Computed values

CdSnSiO5 in C2/c, monoclinic; r2SCAN; shortest Cd nearest-neighbour distance 2.136 Å; longest Cd–X distance (X = first-shell neighbor) 2.472 Å
BeCdSe2 in Cm, monoclinic; r2SCAN; shortest Cd nearest-neighbour distance 2.624 Å; longest Cd–X distance (X = first-shell neighbor) 2.642 Å